Computed values

compound; case; theory; remark; result
AlH2(CH2CHCH2) adsorbed on Al/Ir-terminated IrAl(110); -; rev-vdW-DF2; a bond is so stretched that an adsorbate may be little more than its pieces; "shortest Al-Ir distance (adsorbate Al, surface Ir) 2.45 Å; shortest Al(adsorbate)–Al(surface) bond length 2.81 Å; shortest H-Ir distance (adsorbate H, surface Ir) 1.64 Å; Al–C bond length in the adsorbate 1.97 Å; length of the longest C-C bond within the adsorbed species 1.49 Å"
Al(NMe2)3 adsorbed on bare Ir(111); coverage 0.98 per nm², intact; vdW-DF2; -; shortest adsorbate–surface Al–Ir distance 2.57 Å